Computed values

[r2SCAN+rVV10] bare TiN(100), C atom (bonded to 3 H and C; one of 2 alike) of intact adsorbed iPrOH, coverage 0.86 per nm²: bond distance R(C–H) = 1.09 Å, C-C bond distance = 1.51 Å, height above the topmost non-hydrogen atom of the adsorbate-free surface = 3.4 Å
[r2SCAN+rVV10] dehydrated amorphous SiO₂ with strained, exposed Si sites and 1.4 free OH/nm², C atom (bonded to H and 2 C; one of 5 alike) of intact adsorbed benzaldehyde, surface coverage 0.69 nm⁻² (remark: one small patch, and a learned potential made the glass; the surface is metastable, as it has a lower form; at best metastable, as a reacted form is lower): bond distance R(C–H) = 1.08 Å, minimum C–C bond length = 1.39 Å, maximum bond distance r_max(C–C) = 1.40 Å, height above the topmost non-hydrogen atom of the adsorbate-free surface = 1.1 Å
[r2SCAN+rVV10] (111) surface of iridium with 25% of its fcc hollows occupied by oxygen in a 2×2 superstructure, C atom (in C14H17Ru; bonded to 3 H and C) of the adsorbed product of the step Ru(EtCp)2 → C14H17Ru* + H* (Ru(EtCp)2 dissociates at a C-H bond of an ethyl's CH3), surface coverage 0.98 nm⁻² (remark: the product may have lower forms): bond distance R(C–H) = 1.09 Å, C-C bond distance = 1.52 Å, height above the topmost non-hydrogen atom of the adsorbate-free surface = 2.8 Å
[r2SCAN+rVV10] O-precovered Ru(0001) (0.25 ML, hcp sites, 2×2), C atom (in C6H14NSi; bonded to H, N and 2 C; one of 2 alike) of reacted SiH3(NiPr2) (split into C6H14NSi (on O and Ru) and 3 × H (on Ru)), surface coverage 0.99 nm⁻² (remark: other products may be lower): bond distance R(C–H) = 1.09 Å, bond distance R(C–N) = 1.48 Å, C-C bond distance = 1.53 Å, height above the topmost non-hydrogen atom of the adsorbate-free surface = 3.5 Å
[r2SCAN+rVV10] (1̄11)-oriented monoclinic HfO₂ after surface hydroxylation (2.3 × 10¹⁴ terminal and 2.3 × 10¹⁴ bridging OH groups/cm²), C atom (in C5H5Ru; bonded to H, 2 C and Ru; one of 5 alike) of the adsorbed product of the step O-H* + RuCp2 → O-Ru(C5H5)* + CpH, surface coverage 0.76 nm⁻² (remark: the product may have lower forms): bond distance R(C–H) = 1.08 Å, minimum C–C bond length = 1.43 Å, maximum bond distance r_max(C–C) = 1.44 Å, bond distance R(C–Ru) = 2.14 Å, height above the topmost non-hydrogen atom of the adsorbate-free surface = 2.1 Å
[r2SCAN+rVV10] bare, unpassivated amorphous InGaZnO₄, C atom (in C6H15InN; bonded to 3 H and In) of reacted (3-dimethylaminopropyl)dimethylindium (split into C6H15InN (on O) and CH3 (on In)), surface coverage 0.86 nm⁻² (remark: one small patch, and a learned potential made the glass; other products may be lower): bond distance R(C–H) = 1.09 Å, bond distance R(C–In) = 2.15 Å, height above the topmost non-hydrogen atom of the adsorbate-free surface = 0.9 Å
[r2SCAN+rVV10] amorphous Al₂O₃ bearing 7.2 fluorine atoms per square nanometer, C atom (bonded to H and 2 C) of intact adsorbed acetylacetone (enol), surface coverage 0.90 nm⁻² (remark: one small patch, and a learned potential made the glass; the surface is metastable, as it has a lower form): bond distance R(C–H) = 1.08 Å, minimum C–C bond length = 1.39 Å, maximum bond distance r_max(C–C) = 1.40 Å, height above the topmost non-hydrogen atom of the adsorbate-free surface = 1.1 Å
[r2SCAN+rVV10] bare (010) surface of NiSi (space group Pnma, b < a and b < c), C atom (bonded to H, N and C, and to Si of the surface) of intact adsorbed pyridine, surface coverage 0.89 nm⁻² (remark: the thin slab distorts; the surface is metastable, as it has a lower form): bond distance R(C–H) = 1.10 Å, bond distance R(C–N) = 1.49 Å, C-C bond distance = 1.50 Å, distance from adsorbate C to the bonded surface Si atom = 2.04 Å, height above the topmost non-hydrogen atom of the adsorbate-free surface = 1.7 Å
[r2SCAN+rVV10] NH₂- and NH-covered beta-phase Si₃N₄(0001) (6.0 and 6.0 per nm², respectively), C atom (in C3H9HfO3; bonded to 3 H and O; one of 3 alike) of the adsorbed product of the step N-H* + Hf(OMe)4 → N-Hf(OMe)3* + MeOH, surface coverage 0.67 nm⁻² (remark: the product may have lower forms): bond distance R(C–H) = 1.10 Å, bond distance R(C–O) = 1.39 Å, height above the topmost non-hydrogen atom of the adsorbate-free surface = 3.5 Å
[r2SCAN+rVV10] Si(100)-(2×1):H,OH with one of each on every dimer and all OH along the same edge of the row, C atom (in a molecule with no bond to the surface; bonded to 3 H and C) of intact adsorbed acetic acid, surface coverage 0.85 nm⁻² (remark: at best metastable, as a reacted form is lower): bond distance R(C–H) = 1.09 Å, C-C bond distance = 1.50 Å, height above the topmost non-hydrogen atom of the adsorbate-free surface = 2.2 Å
[r2SCAN+rVV10] uncovered (111) face of rhodium, C atom (bonded to 2 H, C and S) of intact adsorbed BuSH, surface coverage 1.01 nm⁻² (remark: at best metastable, as a reacted form is lower): bond distance R(C–H) = 1.09 Å, C-C bond distance = 1.51 Å, bond distance R(C–S) = 1.86 Å, height above the topmost non-hydrogen atom of the adsorbate-free surface = 3.4 Å
[r2SCAN+rVV10] hydroxylated monoclinic ZrO2(-111), with 4.5 bridging OH per nm², C atom (in C7H12HfNO; bonded to H, 2 C and Hf; one of 5 alike) of the adsorbed product of the step O-Hf(C5H5)(NMe2)2* + H2O → O-Hf(C5H5)(NMe2)(OH)* + HNMe2 (earlier: HfCp(NMe2)3 binds at O-H and loses NMe2 as HNMe2), coverage 0.75 per nm² (remark: the product may have lower forms): bond distance R(C–H) = 1.08 Å, minimum C–C bond length = 1.41 Å, maximum bond distance r_max(C–C) = 1.42 Å, bond distance R(C–Hf) = 2.56 Å, height above the topmost non-hydrogen atom of the adsorbate-free surface = 3.5 Å